When a random solid solution of Cu2ZnSn0.375Ge0.625S4 (I-4, tetragonal) is calculated with DFT-r2SCAN, the mean nearest neighbour distances (Sn–S) is 2.43 Å and the mean nearest neighbour distances (Ge–S) is 2.26 Å.

We ran DFT-r2SCAN on a random solid solution of Y0.75Gd0.25TaO4 (C2/c, monoclinic) and found that its mean nearest neighbour distances (Gd–O) is 2.39 Å and its mean nearest neighbour distances (Y–O) is 2.37 Å.

When a random solid solution of Tb0.75Nb0.25B2 (P6/mmm, hexagonal) is calculated with DFT-r2SCAN, the mean nearest neighbour distances (Nb–B) is 2.60 Å and the mean nearest neighbour distances (Tb–B) is 2.67 Å.

When a random solid solution of BaTi0.381Zr0.619O3 (Pm-3m, cubic) is calculated with DFT-r2SCAN, the mean nearest neighbour distances (Zr–O) is 2.10 Å and the mean nearest neighbour distances (Ti–O) is 2.02 Å.

We ran r²SCAN+rVV10 on a random alloy of CuAlTe1.25S0.75 (I-42d) and found that its mean nearest neighbour distances (Cu–Te) is 2.57 Å, its mean nearest neighbour distances (Cu–S) is 2.34 Å, its mean nearest neighbour distances (Al–Te) is 2.60 Å and its mean nearest neighbour distances (Al–S) is 2.31 Å.

We ran DFT-r2SCAN on a random solid solution of VPt1.5Al1.5 (I4/mmm, tetragonal) and found that its mean nearest neighbour distances (V–Al) is 2.77 Å, its mean nearest neighbour distances (V–Pt) is 2.75 Å, its mean nearest neighbour distances (Al–Al) is 2.82 Å, its mean nearest neighbour distances (Al–Pt) is 2.68 Å and its mean nearest neighbour distances (Pt–Pt) is 2.86 Å.

When a random alloy of Mo3SSe3 (R-3) is calculated with DFT-r2SCAN, the mean nearest neighbour distances (Mo–S) is 2.44 Å and the mean nearest neighbour distances (Mo–Se) is 2.58 Å.

We ran DFT-r2SCAN on a random solid solution of Au0.508Co0.492 (Fm-3m, cubic) and found that its mean nearest neighbour distances (Co–Co) is 2.66 Å, its mean nearest neighbour distances (Co–Au) is 2.77 Å and its mean nearest neighbour distances (Au–Au) is 2.82 Å.

When a random solid solution of Pd0.75Pt0.25Te2 (P-3m1, trigonal) is calculated with r²SCAN+rVV10, the mean nearest neighbour distances (Pt–Te) is 2.70 Å and the mean nearest neighbour distances (Pd–Te) is 2.71 Å.

When a random solid solution of Zr0.767Sc0.233Si (Cmcm, orthorhombic) is calculated with DFT-r2SCAN, the mean nearest neighbour distances (Sc–Si) is 2.80 Å and the mean nearest neighbour distances (Zr–Si) is 2.80 Å.

When a random solid solution of Cu2VAsO7 (C2/c, monoclinic) is calculated with DFT-r2SCAN, the mean nearest neighbour distances (V–O) is 1.72 Å and the mean nearest neighbour distances (As–O) is 1.69 Å.

When a random solid solution of AgGa0.375In0.625Se2 (I-42d, tetragonal) is calculated with r²SCAN+rVV10, the mean nearest neighbour distances (In–Se) is 2.59 Å and the mean nearest neighbour distances (Ga–Se) is 2.42 Å.

When a random solid solution of MgGe0.5Ti0.5O3 (R-3, rhombohedral) is calculated with DFT-r2SCAN, the mean nearest neighbour distances (Ti–O) is 1.97 Å and the mean nearest neighbour distances (Ge–O) is 1.92 Å.

We ran DFT-r2SCAN on a random solid solution of Sr0.25Ba0.75Cu2O2 (I41/amd, tetragonal) and found that its mean nearest neighbour distances (Ba–O) is 2.79 Å and its mean nearest neighbour distances (Sr–O) is 2.64 Å.

When a random alloy of ZnVFeO4 (Fd-3m) is calculated with r²SCAN+U, the mean nearest neighbour distances (V–O) is 2.02 Å and the mean nearest neighbour distances (Fe–O) is 2.03 Å.

We ran DFT-r2SCAN on a random solid solution of Rh0.75Ir0.25O2 (P42/mnm, tetragonal) and found that its mean nearest neighbour distances (Ir–O) is 1.96 Å and its mean nearest neighbour distances (Rh–O) is 1.97 Å.

When a random alloy of Ta2B0.5Co0.5 (I4/mcm) is calculated with DFT-r2SCAN, the mean nearest neighbour distances (Ta–B) is 2.51 Å, the mean nearest neighbour distances (Ta–Co) is 2.58 Å, the mean nearest neighbour distances (B–B) is 2.65 Å, the mean nearest neighbour distances (B–Co) is 2.35 Å and the mean nearest neighbour distances (Co–Co) is 2.43 Å.

When a random solid solution of ScP0.5S0.5 (Fm-3m, cubic) is calculated with DFT-r2SCAN, the mean nearest neighbour distances (Sc–S) is 2.65 Å and the mean nearest neighbour distances (Sc–P) is 2.61 Å.

We ran DFT-r2SCAN on a random solid solution of Sc0.25Al0.75B2 (P6/mmm, hexagonal) and found that its mean nearest neighbour distances (Al–B) is 2.41 Å and its mean nearest neighbour distances (Sc–B) is 2.45 Å.

When a random solid solution of Hf0.259Sn0.741Se2 (P-3m1, trigonal) is calculated with r²SCAN+rVV10, the mean nearest neighbour distances (Sn–Se) is 2.71 Å and the mean nearest neighbour distances (Hf–Se) is 2.69 Å.

When a random solid solution of Ag0.5Cu1.5O (Pn-3m, cubic) is calculated with DFT-r2SCAN, the mean nearest neighbour distances (Cu–O) is 1.83 Å and the mean nearest neighbour distances (Ag–O) is 2.12 Å.

When a random solid solution of Ba2V0.75Fe0.25O4 (P21/c, monoclinic) is calculated with r²SCAN+U, the mean nearest neighbour distances (V–O) is 1.76 Å and the mean nearest neighbour distances (Fe–O) is 1.88 Å.

We ran r²SCAN+rVV10 on a random solid solution of MgS0.889Se0.111 (F-43m, cubic) and found that its mean nearest neighbour distances (Mg–Se) is 2.54 Å and its mean nearest neighbour distances (Mg–S) is 2.45 Å.

We ran DFT-r2SCAN on a random alloy of Sc0.233Ti0.767N (Fm-3m) (remark: Its Ti was calculated without spin, though such an ion may have a moment. In our three tests the state with spin was the lower, so these values may be a wrong state's) and found that its mean nearest neighbour distances (Sc–N) is 2.18 Å and its mean nearest neighbour distances (Ti–N) is 2.13 Å.